According to PBE+D3(BJ), Pb2CdI6 [P3m1] has a formation energy of -0.9 eV per atom.

According to WC, FeCdIn8 [C222] (+1.8% shear deformation between [010] and [100]) has an electronic density of states near the Fermi level (within about 0.2 eV) of 0.574 states/eV per atom, a spin polarisation near the Fermi level of -32.62 %, a maximum local spin moment of 2.072 μ_B, an E_strain of 0.196 meV/atom and a shearing stress of 0.141 GPa.

According to GGA-PBEsol, MgY2NiAg [Cmmm] (+4.5% isotropic strain within the (100) plane) has an a of 10.27 Å, a lattice parameter b of 11.64 Å, a cell length c of 3.771 Å, a ρ_calc of 5.429 g/cm3, an average nearest-neighbor distance of 2.781 Å and a shortest Ni nearest-neighbour distance of 2.457 Å.

According to LDA, FeAu7 [I4/mmm] (+2% uniaxial strain along [110]) has a net magnetic moment μ of 0.0 μ_B/atom.

According to LDA, quartz (silica) [P3221] (+0.8% isotropic strain within the (0001) plane) has a relative change in the (0001) interplanar spacing of -0.177 %.

According to MACE-MPA-0 (machine-learned potential), SrPbZr2O6 [Pmm2] has a formation energy of -3.0 eV per atom.

At the PET-OMAD-S (machine-learned potential) level, RhCuAl4 [I422] shows a volume per atom of 15 Å3/atom.

According to vdW-DF, CuNiSn2 [P-3m1] (constrained to the AgNiSn2 lattice) has a computed Eg of 0.0 eV.